Simulation summary

[scalar-relativistic Hartree-Fock] neutral As atom interacting with a neutral Tl atom in vacuum, lowest electronic state found, relative to the separate atoms (remark: not checked against measurements; lacks spin-orbit coupling, which matters here): interaction energy at a separation of 1.1 Å = 142.8 eV, interaction energy at a separation of 1.2 Å = 91.23 eV, interaction energy at a separation of 1.3 Å = 59.18 eV, interaction energy at a separation of 1.4 Å = 38.87 eV, interaction energy at a separation of 1.5 Å = 25.77 eV, interaction energy at a separation of 1.6 Å = 17.20 eV
[harmonic transition-state theory on r²SCAN+rVV10//rev-vdW-DF2] the reaction Al(CH3)Cl* → Al(CH3)* + Cl* on Rh(111) (remark: the same calculation in rev-vdW-DF2 missed its lab check on barriers; the saddle is mainly another motion than the bond's breaking; the slab's lower magnetic state isn't used): log10 of the forward rate constant in s⁻¹ at 200 °C = 11.0, log10 of the forward rate constant in s⁻¹ at 300 °C = 11.3, log10 of the forward rate constant in s⁻¹ at 400 °C = 11.4, base-10 logarithm of the per-site reverse rate constant in s⁻¹ at 300 °C and unit coverages = 9.3